DFT results

Co1 Ni7 (Fm-3m)
functional: DFT (r2SCAN)
root-mean-square displacement of Co along one axis at 298 K: 0.063 angstrom
root-mean-square displacement of Ni along one axis at 298 K: 0.063 angstrom